Simulation summary

Task: estimate the r²SCAN on HSE06 geometries result for the B_Si-Hf_Si associate in beta-Si3N4 (charge 0, spin 1/2, about Cs symmetry, nucleus: N with 1 B at 1.56 Å and 2 Si at 1.73 to 1.74 Å, 2.5 Å from the atom with the most spin, mean of 2 alike).
Answer: C_Q(¹⁴N) -2.31 MHz and Voronoi spin population of the atom 0.053 electrons

Task: estimate the r²SCAN on HSE06 geometries result for the Ca_Al-Ti_Al associate in AlN (charge -1, spin 1/2, about Cs symmetry, nucleus: N with 3 Al at 1.86 to 1.87 Å and 1 Ti at 2.05 Å, 2.05 Å from the atom with the most spin) (remark: the sign means little, as η is near 1).
Answer: C_Q(¹⁴N) 0.35 MHz